Calculated properties

r²SCAN+rVV10, without spin-orbit coupling, over all directions predicts that As2S3 (arsenious sulfide) (I2_13, cubic) has an average electron effective mass of 1.40 m_e.
r²SCAN+rVV10 predicts that Li2TeO4 (lithium tellurate) (Pbcn, orthorhombic) has an average electron effective mass of 0.63 m_e.
r²SCAN+rVV10 predicts that AlSbO4 (aluminium antimonate) (I4_1md, tetragonal) has an average electron effective mass of 0.33 m_e.
r²SCAN, without spin-orbit coupling, over all directions gives ordered BaGe1.5Si0.5O5 (P2_1, monoclinic) an average electron effective mass of 0.50 m_e.
r²SCAN+rVV10 gives SbO(SO4)F (P2_1/c, monoclinic) an average electron effective mass of 0.64 m_e.
HSE06 with spin-orbit coupling where it matters, over all directions gives Mg2ZnO3 (P-3m1, trigonal) an average electron effective mass of 0.34 m_e.
r²SCAN, without spin-orbit coupling, over all directions gives BaO (baria) (P6_3/mmc, hexagonal) an average electron effective mass of 0.63 m_e. Experiment gives BaO (phase not stated) an electron mass of 0.59 m_e (600 K, Hall mobility).
r²SCAN+rVV10 predicts that K3Mn2H2Cl5 (Immm, orthorhombic) has an average electron effective mass of 10.73 m_e.
HSE06 with spin-orbit coupling where it matters, over all directions gives ordered SrGe0.25Si0.75O4H2 (P2, monoclinic) (carriers: electrons) an average electron effective mass of 0.48 m_e.
HSE06 with spin-orbit coupling where it matters, over all directions predicts that SrEr2Te4 (R-3m, rhombohedral) (carriers: electrons) (remark: without spin-orbit coupling) has an average electron effective mass of 0.44 m_e.
r²SCAN, over all directions predicts that PbGd15O24 (R-3) has an average electron effective mass of 5.06 m_e.
r²SCAN, without spin-orbit coupling, over all directions predicts that Ba12Zn11PdZr2S28 (Fmm2) has an average electron effective mass of 3.39 m_e.
r2SCAN gives LiBe2BS4 (Pmn2_1, orthorhombic) an average electron effective mass of 0.63 m_e.
r²SCAN, without spin-orbit coupling, over all directions predicts that Li2MgC3 (P-4n2) has an average electron effective mass of 0.43 m_e.
r2SCAN predicts that SiC (P6cc) has an average electron effective mass of 0.45 m_e. When SiC (α, wurtzite, P63mc) is measured, the electron mass is 0.6 m_e.
r²SCAN+U, without spin-orbit coupling, over all directions gives LiMg2AlV4O8 (C222, orthorhombic) an average electron effective mass of 0.46 m_e.